DFT results

crystal, space group, method, remark, mixing energy relative to In₂SbBi and Ga₂SbBi in the I-42d structure [meV atom⁻¹]
In₃GaSb₂Bi₂, "C2, no. 5", HSE, doubtful: it includes the strain energy of another functional's geometry, 5.966
InGaSbBi, "I2₁2₁2₁, no. 24", LDA, doubtful: it includes the strain energy of another functional's geometry, 12.34